{"compound": "InGaZnO4 in a low-density amorphous state at 5.24 g/cm³", "system": "O atom (bonded to 1 In, 1 Ga and 2 Zn; 3.74 Å from the defect) at an O vacancy (charge +2; the missing O was bonded to 2 In and 2 Zn; nearest metals In at 2.4 Å, Zn at 2.4 Å, Zn at 2.5 Å, In at 2.7 Å and Ga at 3.4 Å)", "method": "DFT (r2SCAN)", "remark": "such values missed their lab check; a learned potential made the glass", "¹⁷O quadrupolar coupling constant C_Q [MHz]": 3.22, "electric field gradient asymmetry parameter": 0.40}